Computed values

an antiparallel bilayer of MoS2 sliding from AbA BaB to AbA CbC stacking (sites lettered from the bottom, anions in capitals) was studied in optB86b-vdW (remark: not checked against measurements; this method probably binds layers somewhat too strongly), where its E<sub>b</sub> per unit area between layers stacked AbA BaB equals 25.15 meV/Å², its energy barrier along the sliding pathway from the AbA BaB-stacked structure equals 21.46 meV per unit cell, its E<sub>barrier</sub>/area for interlayer sliding from AbA BaB equals 2.480 meV/Å² and its sliding energy barrier from AbA CbC stacking equals 5.89 meV per unit cell.
WS<sub>2</sub>, 5 layers, AbA/BaB/CbC/BcB/CbC stacking (stacking listed bottom to top, anions in uppercase) was studied in rev-vdW-DF2 (remark: not checked against measurements; this method probably binds layers somewhat too strongly), where its per-interface interlayer cohesive energy equals 22.79 meV/Å².